HSE06 gives the point defect As_O in periclase (MgO) (remark: an unsure finite-size correction; a charge may not be stable; the host's gap may be too narrow; not checked against measurements) a transition level above valence band (+5/+4) of 0.96 eV and a transition level below conduction band (+5/+4) of 5.58 eV.